First-principles data

[r2SCAN] trigonal CsPa(AsO₄)₂ (P3̄m1): per-atom electron population of the occupied As(4s) states = 0.5, band center ε_4s − E_VBM of occupied As states = -8.03 eV, per-atom electron population of the occupied As(4p) states = 1.2, band center ε_4p − E_VBM of occupied As states = -4.31 eV, per-atom electron population of the occupied O(2p) states = 4.8, band center ε_2p − E_VBM of occupied O states = -2.13 eV
[r2SCAN] Ca2MgIr3Ge4 (P-4m2): per-atom electron population of the occupied Ir(5d) states = 8.2, occupied Ir 5d band centre relative to EF = -2.92 eV, per-atom electron population of the occupied Ge(4s) states = 1.5, occupied Ge 4s band centre relative to EF = -9.24 eV, per-atom electron population of the occupied Ge(4p) states = 3.1, occupied Ge 4p band centre relative to EF = -3.56 eV